With HSE06 on r2SCAN geometries, we obtain for an O atom (bonded to 1 In, 1 Ga and 1 Zn at 1.82 to 2.05 Å) (the lower in coupling of 2 such) in amorphous InGaZnO4 of low density (5.24 g/cm³) (defect-free, quenched sample 5) (remark: such values missed their lab check; a learned potential made the glass; the sign means little, as η is near 1) a ¹⁷O quadrupolar coupling constant C_Q of -4.38 MHz.